Computed values

gas-phase dissociative ionization e⁻ + Rh(EtCp)(C2H4)2 → Rh(EtCp)(C2H4) + C2H4⁺ + 2 e⁻ | ωB97M-V//ωB97X-D3(BJ) (remark: not checked against measurements) | E_th (thermochemical, 0 K) 11.80 eV
gaseous SnCl4(OMe2), name: tetrachloro(dimethyl ether)tin | B2GP-PLYP-D3(BJ)//ωB97X-D3(BJ) (remark: not checked against measurements) | VIE 11.06 eV | adiabatic ionization energy (AIE) with the cation as a loose complex of fragments 9.92 eV | vertical EA 1.10 eV | AEA to a weakly bound anionic complex of fragments 2.29 eV | vertical detachment energy of the anion (weakly bound fragments) 3.49 eV
polar o-HfO2 with 6.25% of the cations replaced by Ce, (001) film, in-plane biaxial strain 0%, a single quasi-random Hf30Ce2O64 configuration | HSE06 on r²SCAN+rVV10 geometries (remark: not checked against measurements) | calculated energy band gap (counting any defect levels) 4.0 eV
wurtzite-type AlN substituted with magnesium on 12.5% of the cation sites and compensating nitrogen vacancies on 4.17% of the nitrogen sites, cell and ions relaxed to zero stress, single Al42Mg6N46 SQS cell | PBEsol | longitudinal wave velocity along the c axis at constant electric displacement 9.98 km s⁻¹